UBi2O6 (P-3m1, trigonal), (0001)-plane biaxial strain: +1.5% by PBEsol+SOC -> volume 13.9 Å³ per atom
MoFe4Au (F-43m, cubic), (001)-plane biaxial strain: +2% by DFT (r2SCAN) (remark: doubtful) -> volume 13.4 Å³ per atom
As2SO2 (P1, triclinic), P1 ordering, 56% unlike pairs by HSE06+D3 -> volume 21.3 Å³ per atom
HfTaGe (P4/nmm, tetragonal) by DFT (r2SCAN) -> volume 18.2 Å³ per atom